potassium uranium oxide (K2UO4) in I4/mmm, (001)-oriented surface by DFT-r2SCAN => valence band maximum below the vacuum level 4.17 eV
scandium hafnium nitride (Sc3Hf4N8) in C2/m by r2SCAN+rVV10 => cell volume per atom 12.0 A^3/atom
lanthanum hafnium nitride (LaHf2N3) in P-3m1 by the RPA on the rivals' mixture (on r2SCAN's orbitals) => RPA energy with respect to decomposition products -23 meV per atom
MgSi in Cmcm by DFT-r2SCAN => formation energy from the elements -0.01 eV atom⁻¹
Sm-Co-Ga compound Sm2Co5Ga2 in R-3m, no spin by DFT-r2SCAN => ρ 9.21 g/cc, N(EF) 1.13 per eV per atom
lithium silver titanium fluoride (LiAgTiF6) in P-31c by DFT-HSE06 => theoretical minimum direct energy gap 4.19 eV
CaGeN(210) surface in P4/nmm by DFT-r2SCAN => work function φ 2.97 eV
mercury bismuth antimonide (Hg3Bi4Sb2) in C2/c by DFT-r2SCAN => magnetic moment 0.00 μ_B/atom
Tl2MgC2O6(0001) surface in R-3 by r2SCAN+rVV10 => χ (semilocal DFT) 2.18 eV, ionisation potential from a semi-local functional 5.05 eV
InAgTeSe in I212121 by HSEsol => magnetic moment 0.00 μ_B/atom
Mn-Fe compound MnFe3 in P4/mmm, (001)-oriented surface by DFT-r2SCAN => E_surf 1.83 J m-2
Sr2CdAs2 in Cmc21, (001) surface by DFT-r2SCAN (remark: may be polar) => E_surf 0.76 J m-2